Calculated properties

Crystal & Symmetry & Case & Method & Result \\
\hline
CdZnSn$_2$Sb$_4$ & I$\bar{4}$, no. 82 & - & r2SCAN & lowest optical phonon frequency at Γ (imaginary shown as negative) 41.84 cm-1 \\
K$_4$H$_4$TeS$_3$ & P1, no. 1 & - & PBEsol & lowest optical phonon frequency at Γ (imaginary shown as negative) 46.25 cm-1 \\
Mg2AgInSe4 & I-42m & -1.5% biaxial strain in the (100) plane & PBEsol & lowest optical phonon frequency at Γ (imaginary shown as negative) 40.17 cm-1 \\
PtAg$_2$Cu$_4$ & I4/mmm, no. 139 & - & PBEsol & lowest optical phonon frequency at Γ (imaginary shown as negative) 38.24 cm-1; basal-plane resistivity due to electron-phonon scattering at room temperature 5.826 μΩ·cm; 300 K lattice-scattering resistivity along c 5.340 μΩ·cm; λ 0.175; average distance an electron travels between collisions at room temperature 20.90 nm \\
Na$_2$LiNbS$_4$ & P$\bar{4}$2m, no. 111 & - & PET-OMat-S (machine-learned potential) & lowest optical phonon frequency at Γ (imaginary shown as negative) 43.48 cm-1 \\
Ti$_3$Sn & Pm$\bar{3}$m, no. 221 & - & HISS & lowest optical phonon frequency at Γ (imaginary shown as negative) 127.5 cm-1 \\
Tl$_2$ICl & Amm2, no. 38 & - & rVV10 & lowest optical phonon frequency at Γ (imaginary shown as negative) 12.30 cm-1 \\
CdZnGe$_2$Sb$_4$ & I$\bar{4}$, no. 82 & - & PBEsol & lowest optical phonon frequency at Γ (imaginary shown as negative) 38.65 cm-1 \\